First-principles data

r2SCAN gives an O atom (bonded to 1 In and 3 Ga; 2.63 Å from the defect) (the higher in coupling of 2 such) at interstitial H (charge +1; as a hydroxyl; nearest metals Ga at 2.3 Å, In at 2.6 Å, Ga at 2.6 Å, Zn at 2.7 Å and Ga at 2.9 Å) in amorphous InGaZnO4 (remark: such values missed their lab check; a learned potential made the glass) an oxygen-17 quadrupolar coupling C_Q of 2.60 MHz and a quadrupole asymmetry parameter η of 0.62.